Computed values

Compound, System, Functional, Remark, log10 of the uptake rate ratio of Mo(110) to SiO2 at 150 °C, log10 of the uptake rate ratio of Mo(110) to SiO2 at 250 °C, log10 of the uptake rate ratio of Mo(110) to SiO2 at 350 °C
bare Mo(110) surface relative to amorphous SiO2 with 4.1 OH nm⁻², "initial uptake of bis(tert-butylimido)bis(dimethylamido)molybdenum after the inhibitor acetylacetone (enol) (100 Pa; a full layer wherever it stays), precursor at 10 Pa", transition-state theory on r2SCAN+rVV10 (no better than guessing on published processes), "this method missed its lab check on sticking probabilities; first steps on ideal surfaces, not a film's selectivity; one patch of a glass that a learned potential made; the slab has a lower form; this approach missed its lab check on selectivity; uptake on Mo(110) may be too low; uptake on SiO2 may be too high", -53.3, -45.0, -39.4